orthorhombic Cu2HgTe2 (Pmmn, #59) by SG4 -> enthalpy of formation 0.03 eV atom⁻¹
zinc-blende aluminum phosphide (F-43m, #216), +3.6% uniaxial strain along [111], other dimensions held by r2SCAN+D3(BJ)-ATM -> static k value 9.7; vs observed: unstrained AlP (zincblende, F-43m): static permittivity 9.9